MgCdTe2 (R3m), (11-20) surface, 6.9 Å film
functional: HSE06
computed lowest direct band-gap energy E_dir: 2.712 eV

InGaAl5PAs6 (Cm)
functional: PBEsol
remark: doubtful: it includes the strain energy of another functional's geometry
ΔEf: -0.39 eV/atom